Calculated properties

formula & symmetry & functional & remark & formation energy [eV per atom] \\
\hline
Ta2NbMo3 & R-3m, no. 166 & HSE06 & doubtful: it includes the strain energy of another functional's geometry & -0.01 \\